DFT results

## tetragonal Co-Ga-Al compound Co2GaAl [#123], +2% biaxial strain in the (110) plane
PBE results
V/N: 12 Å³ per atom

## Dy2CoP2 [P-3m1]
PBE results
V/N: 19 Å³ per atom

## orthorhombic WRe3B8 (tungsten rhenium boride) [#44], -1.2% biaxial strain in the (001) plane
PBEsol results
V/N: 9 Å³ per atom

## tetragonal ScTaO4 (scandium tantalum oxide) [#119], +1.5% uniaxial strain along [100]
PET-OMat-S (machine-learned potential) results
V/N: 14 Å³ per atom

## Bi2TiAlO6 [Amm2], -2% uniaxial strain along [010]
PBEsol results
V/N: 12 Å³ per atom

## Au2Se3 [Fdd2]
SevenNet-0 (machine-learned potential) results
remark: doubtful: it relaxed to a cell whose proportions differ from the given one's by over 8%
V/N: 26 Å³ per atom

## Nb3Mo3Al2 [Pmm2]
PET-MAD-S 1.6 (machine-learned potential) results
V/N: 16 Å³ per atom

## NbWS3Se [P3m1], -2% uniaxial strain along [11-20]
GFN1-xTB (tight binding) results
V/N: 17 Å³ per atom

## rhombohedral In2PSb [#160], at 8 GPa
PBEsol results
V/N: 26 Å³ per atom

## orthorhombic Ag5Al3Sb4 (silver aluminum antimonide) [#25]
PET-MAD-S 1.6 (machine-learned potential) results
V/N: 21 Å³ per atom

## tetragonal Co-Fe compound CoFe3 [#123], +1.5% biaxial strain in the (001) plane
PBEsol results
V/N: 11 Å³ per atom

## orthorhombic V2WMoTe8 (vanadium tungsten molybdenum telluride) [#25], +0.75% biaxial strain in the (010) plane
rev-vdW-DF2 results
V/N: 25 Å³ per atom